r2SCAN+rVV10 run on K3Sb2Cl9 (P-3m1) finished: ⟨V_Bader⟩(K) = 25.0 Å3, ⟨V_Bader⟩(Sb) = 17.8 Å3, ⟨V_Bader⟩(Cl) = 34.4 Å3